rhombohedral Si₆C (R3m, rhombohedral), Siᵢ×, supercell of 42 atoms / SCAN+rVV10 / D(E) averaged from about 0.4 eV below to about 0.4 eV above E_F 0.121 states/eV per atom
monoclinic In₂Ga₂Al₃As₇ (Cm, monoclinic), Sb_As (site 3 of 4), 1-in-14 replacement / PET-OMat-S (machine-learned potential) / ΔE_sub 0.70 eV
SrMg6Au4 (P-6m2) / rev-vdW-DF2 / D(E) averaged from about 0.4 eV below to about 0.4 eV above E_F 0.436 states/eV per atom
monoclinic HfTiS₄(100) surface (P2₁, monoclinic), 17.4 Å slab / HSE12 / ionisation energy 6.82 eV